[DD-r2SCAN] zinc-blende GaAs in F-43m, C on As's site next to a vacancy of Ga, net spin 1 μB at charge -1 and 2 μB at charge -2, in a metastable form at charge -1 (remark: may be a broken-symmetry spin state; the pair isn't bound at some charges; such values missed their lab check): effective phonon energy (charge -1, along the -1/-2 configuration coordinate) = 10 meV, relaxation energy (charge -2, from the geometry of charge -1) = 0.18 eV, Huang Rhys factor (charge -2, from the geometry of charge -1) = 14, effective phonon energy (charge -2, along the -1/-2 configuration coordinate) = 12 meV, emission width at 0 K (electron capture at charge -1) = 0.11 eV
[HSE06 on r2SCAN geometries] In-Ga-Zn oxide (amorphous, 2:3:1 metal atomic ratio), O atom (bonded to 2 Ga and 1 Zn; 2.38 Å from the defect) at an O vacancy (charge 0; the missing O was bonded to 2 In and 1 Ga; nearest metals Ga at 1.5 Å, In at 2.4 Å, In at 2.5 Å, Zn at 2.9 Å and Ga at 2.9 Å) (remark: such values missed their lab check; a learned potential made the glass): quadrupole coupling C_Q of ¹⁷O = 5.52 MHz
[RPBE on r2SCAN geometries] hexagonal TiB₂ (titanium diboride) in P6/mmm, Znᵢ center (remark: not checked against measurements; may not be converged with the cell's size; it pushes an atom of B off its site): solution energy (against bulk Zn) = 8.78 eV
[ωB97X-D3(BJ)] transition state of the gas-phase protolysis Ru(CH3)Cp(CO)2 + CH3OH → Ru(CH3O)(CH3)(CO)2 + CpH, reaction path with 2S+1 = 1: magnitude of the imaginary frequency = 689 cm-1, total Hirshfeld charge on the first reactant's atoms = 0.13 e